{"formula": "PH3 at the β-Si3N4(0001) surface with Cl and NH densities of 6.0 and 6.0 per nm²", "case": "coverage 0.67 per nm², intact", "xc": "r2SCAN+rVV10", "slab deformation energy [eV]": 0.00, "adsorbate distortion energy [eV]": 0.00, "ΔE_int of the deformed adsorbate and slab [eV]": -0.15, "adsorption energy contribution from nonlocal vdW correlation [eV]": -0.10, "ΔZPE_ads [eV]": 0.02, "highest normal-mode wavenumber of the adsorbate in the harmonic approximation [cm^-1]": 2402}